Compound & Symmetry & Theory & Remark & Formation energy referenced to the I$\bar{4}$2d phases of MgSiP$_{2}$ and MgSiAs$_{2}$ [meV atom⁻¹] \\
\hline
MgSiAsP & No. 24 & MS2 & doubtful: it includes the strain energy of another functional's geometry & 5.764 \\